Calculated properties

| crystal | symmetry | case | method | remark | result |
|---|---|---|---|---|---|
| NbF5 + Si2H6 → Nb(SiH3)F4 + SiH3F silylation transition state in the gas phase | - | singlet-state reaction | ωB97X-D3(BJ) | - | length of the developing silicon–fluorine bond 1.70 angstrom; Mayer bond order (MBO) of the Si–F bond being formed 0.77 |
| Si3N4(0001) (β phase, NH2: 6.0 nm⁻², NH: 6.0 nm⁻²) | - | C atom (in C6H18HfN3; bonded to 2 H, N and C; one of 2 alike) of the adsorbed product of the step N-Hf(NEtMe)3* + NH3 → N-Hf(NH2)(NEtMe)2* + HNEtMe (earlier: Hf(NEtMe)4 binds at N-H and loses NEtMe as HNEtMe), adsorbate coverage of 0.67 per nm² | HSE06 ΔSCF on r²SCAN+rVV10 geometries | not checked against measurements; the product may have lower forms | C 1s BE shift from C with 2 H, N and C as bonded neighbors in TEMAH vapor -1.68 eV |
| single gas-phase pair of neutral Si and Ge atoms | - | lowest electronic state found, relative to the separated-atom limit | scalar-relativistic Hartree-Fock | not checked against measurements | interaction energy ΔE_int at 1.1 Å 46.72 eV; interaction energy ΔE_int at 1.2 Å 31.59 eV; interaction energy ΔE_int at 1.3 Å 21.27 eV; interaction energy ΔE_int at 1.4 Å 14.06 eV; interaction energy ΔE_int at 1.5 Å 9.016 eV; interaction energy ΔE_int at 1.6 Å 5.567 eV |
| amorphous InGaZnO_x (In/Ga/Zn molar ratio 3/2/1) | - | O atom (bonded to 3 In and 1 Zn at 1.94 to 2.41 Å), non-defective cell, melt-quench realization 2 | r²SCAN with semicore states | such values missed their lab check; a learned potential made the glass | ¹⁷O C_Q 2.40 MHz |
| clean W(110) surface | - | reaction Ta(NtBu)(NMe2)3 → Ta(NMe2)3* + NtBu* (Ta(NtBu)(NMe2)3 = (tert-butylimido)tris(dimethylamido)tantalum), 1.13 nm² supercell | RPBE//r²SCAN+rVV10 | r2SCAN+rVV10 missed its lab check on barriers; crowded by its periodic images | activation energy from the adsorbed state 0.98 eV; transition-state energy relative to the separated reactants 0.66 eV |
| single gas-phase pair of neutral Co and Sn atoms | - | lowest electronic state found, relative to the separated-atom limit | scalar-relativistic r²SCAN | not checked against measurements; r2SCAN's free Co atom has a configuration that isn't the lowest in CCSD(T) | interaction energy ΔE_int at 1 Å 155.2 eV; interaction energy ΔE_int at 1.1 Å 98.56 eV; interaction energy ΔE_int at 1.2 Å 62.46 eV; interaction energy ΔE_int at 1.3 Å 39.43 eV; interaction energy ΔE_int at 1.4 Å 24.69 eV; interaction energy ΔE_int at 1.5 Å 15.25 eV |
| the gas-phase dissociation CH3Br⁺ → CH3⁺ + Br | - | - | ωB97M-V//ωB97X-D3(BJ) | not checked against measurements | dissociation energy (T = 0 K) 2.35 eV |
| CH3C(CH3)NH adsorbed on Rh(111) | - | - | rev-vdW-DF2 | this method missed its lab check | E_ads (negative if bound) -1.61 eV; formation energy relative to CH4(g), NH3(g) and H2(g) 1.51 eV |
| amorphous SiO2 surface bearing 4.1 OH groups per nm² | - | reaction O-[C3H9Si]* + Ru(EtCp)2 → O-Ru(EtCp)* + [C3H9Si]EtCp (Ru(EtCp)2 = bis(ethylcyclopentadienyl)ruthenium) at a full inhibitor layer of (diethylamino)trimethylsilane (bound by SiMe3(NEt2) + H* → SiC3H9* + C4H11N; 2.8 per nm²), less one molecule per cell,, 1.45 nm² supercell | ωB97M-V//r²SCAN+rVV10 | not checked against measurements; one patch of a glass that a learned potential made; the slab has a lower form | reaction energy from the separated reactants to the adsorbed products 2.70 eV; reaction energy from the separated reactants to the separated products 3.71 eV |
| tetragonal Mo5Si3 | I4/mcm | - | TASK | not checked against measurements | specific Sharvin conductance, (001) plane 0.428 ×10¹⁵ S/m²; specific Sharvin conductance, (100) plane 0.495 ×10¹⁵ S/m²; specific Sharvin conductance, (110) plane 0.462 ×10¹⁵ S/m²; specific Sharvin conductance, (101) plane 0.444 ×10¹⁵ S/m²; specific Sharvin conductance, (111) plane 0.452 ×10¹⁵ S/m²; orientation-averaged ballistic conductance per unit area 0.467 ×10¹⁵ S/m² |
| dipolar dissociation (DD) channel e⁻ + CHF3 → H⁻ + [CF3]⁺ + e⁻ (gas phase) | - | - | B2GP-PLYP-D3(BJ)//ωB97X-D3(BJ) | not checked against measurements | 0 K thermochemical limit for the reaction 12.98 eV |
| sapphire (Al2O3) | - | H–Ge defect pair (H_i–Ge_Al), charge -1, spin 1/2, about C3 symmetry, nucleus: O with 4 Al at 1.84 to 1.99 Å, 5.09 Å from the atom with the most spin, mean of 3 alike | r²SCAN on HSE06 geometries | - | oxygen-17 quadrupole coupling constant (QCC) 2.66 MHz; spin density integrated over the atom's Voronoi cell 0.004 electrons |
| Si-Si bond cleavage in Si(OH)3-SiH3 (a cluster model of silicon) by HF2⁻ in aqueous solution | - | with 6 extra explicit water molecules and 1 M etchant, via an associative route | ωB97M-V/SMD//B3LYP-D4 | this method missed its lab check | gas-phase electronic contribution to the activation free energy at 25 °C -41.8 kJ/mol; solvation contribution to the Gibbs free energy of activation (implicit solvent, 25 °C) 49.1 kJ/mol; zero-point correction to the Gibbs free energy barrier at 25 °C 3.3 kJ/mol; thermal enthalpy term in the activation free energy at 25 °C -0.5 kJ/mol; contribution of the entropy of activation to ΔG‡ at 25 °C (−TΔS‡) 53.3 kJ/mol |
| single gas-phase pair of neutral F and Ta atoms | - | lowest-lying state found, central collision (b = 0), energy in the centre-of-mass frame | scalar-relativistic LDA | not checked against measurements; lacks spin-orbit coupling, which matters here | minimum internuclear distance at a collision energy of 1 eV 1.341 angstrom; minimum internuclear distance at a collision energy of 3 eV 1.309 angstrom; minimum internuclear distance at a collision energy of 10 eV 1.226 angstrom; minimum internuclear distance at a collision energy of 30 eV 1.088 angstrom; minimum internuclear distance at a collision energy of 100 eV 0.883 angstrom |
| bare C54 TiSi2(001) surface | - | reaction MoO2Cl2 → MoO2Cl* + Cl* at a full inhibitor layer of acetylacetone (enol) (bound by Hacac → C5H7O2* + H*; 2.6 per nm²), 10 Pa gas pressure, 1.57 nm² cell | transition-state theory on optB88-vdW//r²SCAN+rVV10 | not checked against measurements; from a constrained structure, not a true saddle; the adsorbed precursor is ionized, so this holds only at about one per cell; the inhibitors move aside, over an unknown barrier; the slab has a lower form; the top may be a constrained point on the way into the layer; with estimated vibrations | Arrhenius activation energy of the reaction from the adsorbed state at 400 °C 0.18 eV; lg(k/s⁻¹) for the reaction starting from the adsorbed state, 400 °C 10.9; log10 of forward reaction events per site per second at 400 °C, disregarding the reverse reaction 4.1 |
| Si2Cl6 on bare TiO2 anatase (101) | - | coverage 0.86 per nm², reacted: split into SiOCl3 (with O from the surface, unbound), Cl (on Ti) and SiCl2 (on O), 1 Si-Si and 1 Si-Cl bonds opened | RPBE-D3//r²SCAN+rVV10 | not checked against measurements; electrons probably enter the slab's conduction band, so it's sensitive to the cell and method; other products may be lower | reactive chemisorption energy, gas-phase reference (negative = exothermic) -1.58 eV |
| the reaction Ru(C2H5)Cp(CO)2(g) + 5 NH3(g) → Ru(s) + C2H4(g) + 5 HCN(g) + 2 CO(g) + 8 H2(g) | - | - | CCSD(T) with measured sublimation enthalpies | - | enthalpy of reaction at 298 K 9.70 eV |
| oxygen interstitial in the subsurface region of TaSi2(10-12) (Si-terminated) | - | least tightly bound of 5 adsorbed O per cell (4.9 per nm²), incorporated at its most favorable site up to 2.15 Å into the slab, with the others kept on the surface | BEEF-vdW on rescaled rev-vdW-DF2 geometries | the same calculation in rev-vdW-DF2 missed its lab check on pure metals | energy relative to adsorbed O 1.01 eV |
| dissociative attachment process e + GeI2 → I⁻ + GeI in the gas phase | - | - | B2GP-PLYP-D3(BJ)//ωB97X-D3(BJ) | not checked against measurements | 0 K thermochemical limit for the reaction -0.20 eV |
| P at the Σ5 (210)[001] symmetric tilt grain boundary in fcc Ir | - | one solute atom per 0.83 nm² | DFT-PBEsol | only its sign in r2SCAN was checked against measurements; the fracture surfaces are metastable | Rice-Wang change in cleavage work per impurity atom (negative when embrittling), impurity at its minimum-energy site on either cleaved surface -1.80 eV |
| wurtzite GaN with Er on 25% of the cation sites | - | stress-free, one quasi-random Ga36Er12N48 cell, single domain | r²SCAN+rVV10 | not checked against measurements | e33 1.58 C/m²; e31 -0.61 C/m²; e15 -0.32 C/m²; piezoelectric modulus e31,f of a laterally clamped film -1.34 C/m² |
| LiRuIn2 | Fm-3m | r2SCAN structure | DFT-HSE06 | - | ρ₀λ product (constant mean free path approximation) 9.73 ×10⁻¹⁶ Ω m² |
| clean MgO(100) | - | surface Mg atom (bonded to 5 O, and to F of the adsorbate; 0.1 Å above the adsorbate-free surface's top heavy atom; one of 4 alike) beside intact adsorbed WF6, adsorbate coverage of 0.71 per nm² | PBEsol ΔSCF on r²SCAN+rVV10 geometries | its lab check passed, but had no case like this; its calibration, in a metal, may not carry over; a bond of the surface opens | Mg 2p3/2 binding energy (referenced to the vacuum level of the adsorbate-free surface, calibrated to one measured line) 53.80 eV |
| H_i near the HfO2/SiO2/Si0.5Ge0.5(001) interface (Si0.5Ge0.5 strained to Si) | - | 3.0 Å into the amorphous SiO2 from interface 2, the first interface of SiO2 with HfO2, bonded to 1 O at charge +1, bonded to 1 Si at charge -1, Fermi level at the VBM of Si0.5Ge0.5, against H2 molecules | DFT-r2SCAN | one site in one model; not checked against measurements | defect formation energy in charge state -1 0.51 eV |